When AuNiCs2O4 (No. 43) is calculated with r2SCAN+U+rVV10, the electron effective mass along b is 25 mₑ.